First-principles data

- AgMgSn (space group F-43m), cell parameters taken from MgCuSn: DFT (PBEsol) average nearest-neighbor distance 2.665 Å, mean distance d$_{avg}$ of the 8 nearest atoms from the Ag site 2.665 Å
- Heusler Cu$_2$InLu (space group Fm-3m), cell parameters taken from ZrCu$_2$In: DFT (PBEsol) average nearest-neighbor distance 2.748 Å, mean distance d$_{avg}$ of the 8 nearest atoms from the Lu site 2.748 Å
- β-sodium azide, +3% axial strain along [0001] at fixed cross-section: DFT (r2SCAN) average nearest-neighbor distance 1.516 Å, shortest Na–neighbor distance in the first coordination shell 2.524 Å, maximum distance from Na to its first-shell neighbors 2.524 Å
- C$_2$SiZr (space group P3m1), +2.4% axial strain along [11-20] at fixed cross-section: DFT (r2SCAN) average nearest-neighbor distance 1.959 Å, shortest Si–neighbor distance in the first coordination shell 1.858 Å, maximum distance from Si to its first-shell neighbors 2.054 Å